Calculated properties

| formula | space group | method | bulk modulus B [GPa] |
|---|---|---|---|
| YOs₄Sb₁₂ | Im3̄, no. 204 | PET-OMAD-S (machine-learned potential) | 97 |
| ScSn₃As₄ | Pm3̄m, no. 221 | MACE-MPA-0 (machine-learned potential) | 73 |